DFT results

We ran PBE+D3 on wurtzite GaP [P63mc] (remark: doubtful: it includes the strain energy of another functional's geometry) and found that its energy difference ΔE with respect to the zincblende phase is 10.13 meV per atom.